First-principles data

Formula  Space group  Functional  Calculated band gap [eV]
TlSbTe2  R-3m  HSE06  0.42
Ag2Te3 (silver telluride)  Fdd2  PBEsol+D3  0.00
Hf2VTe6 (hafnium vanadium telluride)  C2/m  HSEsol  0.00
Cs2WO3 (cesium tungsten oxide)  P-62c  HSE06  3.47